Calculations on tricarbonyl(trimethylenemethane)ruthenium adsorbed on a full inhibitor layer of butanethiol (bound by BuSH → C4H9S* + ½ H2; 5.6 per nm²), less one molecule per cell, on clean (100)-oriented TiN surface (1.78 nm² supercell) with rev-vdW-DF2//r2SCAN+rVV10 (remark: not checked against measurements; the reference layer relaxed to a lower form) yield a non-dissociative adsorption energy (negative if bound) of -0.38 eV.
With r2SCAN ΔSCF on r2SCAN+rVV10 geometries, we obtain for a surface Si atom (bonded to 3 Si, and to Cl of the adsorbate; 0.3 Å below the adsorbate-free surface's top heavy atom) beside the adsorbed product of the step MoO2Cl2 → MoO2Cl* + Cl* on adsorbate-free Si(100) with buckled Si-Si dimers in a p(2×2) arrangement (surface coverage 0.85 nm⁻²) (remark: its lab check passed, but had no case like this; the product may have lower forms) an initial-state component of the Si 2p3/2 binding energy shift with respect to the substrate line of 0.65 eV.
With r2SCAN+rVV10, we obtain for MeSO3H adsorbed on amorphous SiO2 with 4.1 Si-CH3 per nm² (adsorbed as the whole molecule, 0.69 per square nanometre) (remark: not checked against measurements; one small patch, and a learned potential made the glass) a ΔE_ads (negative means binding) of -0.77 eV.
With DD-r2SCAN, we obtain for Se on O's site in InGaZnO4 [P2/m] (with its cations ordered, on the O site with 1 Ga + 3 In neighbours at a mean 2.15 Å, net spin 1 μB at charge +3 and 0 μB at charge +2, in a metastable form at charge +2) (remark: it has rearranged away from the named sites; one charge is never the lowest (negative U); an unsure charge correction) a ΔQ (+3/+2) of 8.71 amu^½ Å and a maximum atomic displacement between charge states +3 and +2 of 0.78 Å.
Calculations on Ir(CH2CHCH)(CO)3* on Ir(111) with optB88-vdW//rev-vdW-DF2 (remark: the same calculation in rev-vdW-DF2 missed its lab check; some starts fell apart, so it may be short-lived) yield a ΔEf [Ir(s), CH4(g), H2O(g), H2(g) reference] of 6.11 eV.
With r2SCAN+rVV10, we obtain for the reaction BuCHCH2 → C6H11* + H* (by C-H scission; BuCHCH2 = 1-hexene) on bare W(110) (1.13 nm² cell) a Bader charge on the reacting W atom in the transition state of 0.35 e, a Bader charge on the reacting C atom in the transition state of -0.12 e and a Bader charge on the reacting H atom in the transition state of -0.18 e.
In experiments on AsGa (F-43m), the defect level below the conduction band is 5.882 meV (for Ge, donor, Ga site, low temperature) and the defect level below the conduction band is 0.006 eV (for Ge, simple donor). Calculations on a Ge substitutional on Ga in zinc blende AsGa with r2SCAN with HSE06 band edges + a hydrogenic model with r2SCAN's band mass (remark: spin-orbit coupling matters here, and is left out; this method missed its lab check) yield a (+/0) thermodynamic transition level above the valence band edge of 1.35 eV and a (+/0) thermodynamic transition level below the conduction band edge of 0.01 eV.
Calculations on an isolated pair of neutral Ti and Hf atoms (lowest electronic state found, relative to the separate atoms) with scalar-relativistic ωB97M-V (remark: not checked against measurements) yield a pair potential V(r) at r = 0.3 Å of 8901.9 eV, a pair potential V(r) at r = 0.35 Å of 5926.1 eV, a pair potential V(r) at r = 0.4 Å of 4040.6 eV, a pair potential V(r) at r = 0.45 Å of 2807.6 eV, a pair potential V(r) at r = 0.5 Å of 2001.0 eV and a pair potential V(r) at r = 0.6 Å of 1087.6 eV.